Computed values

Compound, Space group, Case, Functional, Remark, Surface formation energy [J m-2], experiment
TaSi2, Fddd, "(001) surface, 6.5 Å film", PET-OMAD-S (machine-learned potential), -, 2.27, -
D022 NbGa3, -, "(100) facet, 7.7 Å thick film", WC, doubtful: it includes the strain energy of another functional's geometry, 1.76, -
TaC, F-43m, "(110) surface, 10.1 Å film", LDA, -, 2.62, TaC (phase not stated): mean surface energy 1.29 J/m² (1373 K)
B2 CoTi, "Pm-3m, No. 221", "(110) facet, 10.5 Å thick film", PBE, -, 1.85, -
Zn1 Zr2, "I4/mmm, No. 139", "(101) facet, 15.8 Å thick film", PET-OMat-S (machine-learned potential), -, 1.66, -
rock-salt potassium chloride, "Fm-3m, No. 225", "(001) facet, 9.4 Å thick film", PBEsol, -, 0.13, "surface energy 0.11 J/m² (single crystal, (001) face, 298 K, in air, cleavage)"
L11 NiCu, R-3m, "(11-20) surface, 7.5 Å film", PBE, -, 1.99, -
D023 HfAl3, I4/mmm, "(100) surface, 8.0 Å film", PBE, -, 1.69, -
Cl1 N1 Zn2, "Pna21, No. 33", "(100) facet, 9.1 Å thick film", PBE+D3, doubtful: it includes the strain energy of another functional's geometry, 0.84, -
C1 Ge1 Si2, "R3m, No. 160", "(11-20) facet, 8.4 Å thick film", PBEsol, -, 0.63, -
Al1 Cu1, "P21/m, No. 11", "(010) facet, 6.8 Å thick film", MACE-MPA-0 (machine-learned potential), -, 1.30, -
akimotoite (MgSiO3), R-3, "(0001) surface, 9.1 Å film", PBE, -, 0.96, -
Ni1 Pt1 V1, "Pmmm, No. 47", "(110) facet, 8.5 Å thick film", MACE-MPA-0 (machine-learned potential), -, 1.94, -
AuCu3Sn4, C2/m, "(010) surface, 10.5 Å film", r2SCAN, doubtful: it includes the strain energy of another functional's geometry, 0.84, -
β-tin(IV) nitride, -, "(0001) facet, 3.4 Å thick film", PBEsol, -, 0.90, -
ordered CaGeSe1.5Te1.5, "Cm, No. 8", "(010) facet, 7.2 Å thick film", PBEsol, -, 0.26, -
sphalerite-type cadmium telluride, -, "(110) facet, 9.3 Å thick film", PET-OMat-S+D3(BJ) (machine-learned potential), -, 0.35, -
CuAu-type NaBi, -, "(101) facet, 11.3 Å thick film", PBE, -, 0.28, -
HfWO4, I-4m2, "(100) surface, 4.0 Å film", vdW-DF-cx, doubtful: it includes the strain energy of another functional's geometry, 1.13, -
layered lithium niobite, -, "(11-20) facet, 7.3 Å thick film", PET-OMat-S (machine-learned potential), -, 1.96, -
WMo, P21/m, "(001) surface, 10.4 Å film", AM05, doubtful: it includes the strain energy of another functional's geometry, 3.48, -
L10 NiZn, "P4/mmm, No. 123", "(110) facet, 9.6 Å thick film", SevenNet-l3i5 (machine-learned potential), -, 1.45, -
InGaAs2, R3m, "(11-20) surface, 6.3 Å film", PET-OMAD-S (machine-learned potential), -, 0.56, -
LiAlO2, P41212, "(001) surface, 4.7 Å film", MACE-MPA-0 (machine-learned potential), -, 1.53, -
alpha-zirconium, "P63/mmc, No. 194", "(0001) facet, 15.4 Å thick film", LDA, doubtful: it includes the strain energy of another functional's geometry, 1.84, "Zr (α (hcp), P63/mmc): mean surface energy 1.9 J/m²"
Ag1 Al3, "C2/m, No. 12", "(001) facet, 9.6 Å thick film", LDA, doubtful: it includes the strain energy of another functional's geometry, 1.10, -
CuPt-ordered Ga2PAs, R3m, "(11-20) surface, 5.9 Å film", PBE, -, 0.68, -
alpha-magnesium hydride, -, "(001) facet, 13.5 Å thick film", r2SCAN, -, 0.82, -
marcasite-type ruthenium diantimonide, "Pnnm, No. 58", "(100) facet, 12.0 Å thick film", revPBE, doubtful: it includes the strain energy of another functional's geometry, 1.48, -
yttrium niobate, "P2/c, No. 13", "(001) facet, 7.9 Å thick film", PBEsol, -, 0.99, -
h-magnesia, "P63/mmc, No. 194", "(10-10) facet, 12.1 Å thick film", rigid-ion Morse (force field), -, 1.08, MgO (Fm-3m): mean surface energy 1.2 J/m² (approximate experimental value)
GST-225, "Cm, No. 8", "(010) facet, 12.2 Å thick film", PET-MAD-S 1.6 (machine-learned potential), -, 0.09, -